Simulation summary

We ran DFT-PBEsol on Fe substituting for Rh in A15 Cr3Rh in Pm-3n (1 in 8) and found that its density of states within about 0.4 eV of the Fermi energy is 1.367 states/eV per atom, its spin polarisation of the electronic states near the Fermi level is 2.26 %, its net spin magnetisation per cell is 2.968 Bohr magnetons and its largest on-site spin moment is 1.338 Bohr magnetons.

When neutral Ge_Cu (site 1 of 3) in Cu₅Ge in Cmmm (supercell size: 36 atoms) is calculated with DFT-HSE06, the density of states within about 0.4 eV of the Fermi energy is 0.221 states/eV per atom.

When a neutral C interstitial in Nb2WMo in P4/mmm (32-atom cell) is calculated with DFT-r2SCAN, the density of states within about 0.4 eV of the Fermi energy is 0.593 states/eV per atom.

When neutral Vac_Sr in SrNbO₃ in I4/mcm (supercell size: 40 atoms) is calculated with DFT-PBEsol, the density of states within about 0.4 eV of the Fermi energy is 0.234 states/eV per atom.